At the binary-encounter-Bethe (BEB) theory on Hartree-Fock orbitals with an ωB97M-V threshold level, gaseous InCl(NEt2) (name: chloro(diethylamido)indium) (remark: not checked against measurements) shows a total electron-impact ionization cross section at 10 eV of 0.444 Å², a total electron-impact ionization cross section at 12 eV of 1.25 Å², a total electron-impact ionization cross section at 15 eV of 3.28 Å², a total electron-impact ionization cross section at 20 eV of 7.51 Å², a total electron-impact ionization cross section at 30 eV of 13.5 Å² and a total electron-impact ionization cross section at 50 eV of 18.7 Å².
According to binary-encounter-Bethe (BEB) theory on Hartree-Fock orbitals with an ωB97M-V threshold, gaseous In(O)Me (name: methyloxoindium) (remark: not checked against measurements) has a total electron-impact ionization cross section at 10 eV of 0.347 Å², a total electron-impact ionization cross section at 12 eV of 0.989 Å², a total electron-impact ionization cross section at 15 eV of 2.02 Å², a total electron-impact ionization cross section at 20 eV of 3.84 Å², a total electron-impact ionization cross section at 30 eV of 6.28 Å² and a total electron-impact ionization cross section at 50 eV of 8.61 Å².